First-principles data

According to r²SCAN+rVV10, hexagonal Sb$_{2}$Te (evaluated at temperature T = 300 K) (remark: Its ground state's k-mesh showed a gap that its calculated bands lack, so these runs had an insulator's smearing and k-points, and their numbers may be far off; metallic, and in good metals electrons carry most of the heat; the lattice part leaves out scattering by electrons, so may be too high) has a lattice heat conductivity of 1.9 W/m·K, a κ$_{lat}$ without phonon-isotope scattering of 2.0 W/m·K, a lattice thermal conductivity of a polycrystal with 100 nm grains of 1.7 W/m·K, a thermal diffusivity α (lattice only) of 1.5 mm²/s, a constant-volume volumetric heat capacity ρc_v of 1.28 MJ/(m³ K) and an anharmonic phonon linewidth as a percentage of phonon frequency (weighted by heat capacity) of 2.0.

According to r²SCAN+U, Ba$_{2}$FeScO$_{5}$ (P2$_{1}$/m, #11) (evaluated at temperature T = 600 K) has a κ$_{ph}$ ∥ a of 1.5 W/m·K, a lattice thermal conductivity κ$_{l}$ in the b direction of 2.0 W/m·K and a lattice thermal conductivity along the c axis of 1.6 W/m·K.

At the r²SCAN level, uranic oxide (P2$_{1}$2$_{1}$2$_{1}$, #19) (evaluated at temperature T = 600 K) shows a κ$_{ph}$ ∥ a of 2.3 W/m·K, a lattice thermal conductivity κ$_{l}$ in the b direction of 2.4 W/m·K and a lattice thermal conductivity along the c axis of 1.6 W/m·K.

According to r²SCAN, lutetium disilicate (P2$_{1}$/c, #14) (evaluated at temperature T = 600 K) has a lattice heat conductivity of 3.4 W/m·K, a κ$_{lat}$ without phonon-isotope scattering of 3.4 W/m·K, a lattice thermal conductivity of a polycrystal with 100 nm grains of 2.5 W/m·K, a thermal diffusivity α (lattice only) of 1.1 mm²/s, a constant-volume volumetric heat capacity ρc_v of 2.95 MJ/(m³ K) and an anharmonic phonon linewidth as a percentage of phonon frequency (weighted by heat capacity) of 3.8.